At the r2SCAN level, a Si dangling bond (backed by two Si and one O) with added F near the interface of Al2O3 on Si(001) (0.6 Å into the Si from interface 2, the lower (001) face of Si against Al2O3) (remark: one site in one model; the site was built around H, so may be tight; a lower structure may be missing; not checked against measurements) shows an energy released on binding a free F atom, with the defect in charge state 0 both before and after of 6.17 eV, an E$_{bind}$ (isolated F atom reference, E$_{F}$ = E$_{VBM}$(Si), > 0 if bound) of 6.17 eV, an E$_{bind}$ (isolated F atom reference, E$_{F}$ = E$_{V}$ + E$_{g}$/2 of Si, > 0 if bound) of 6.08 eV and a binding energy E$_{b}$ with respect to a free F atom (E$_{F}$ at the Si CBM, E$_{b}$ > 0 if bound) of 5.70 eV.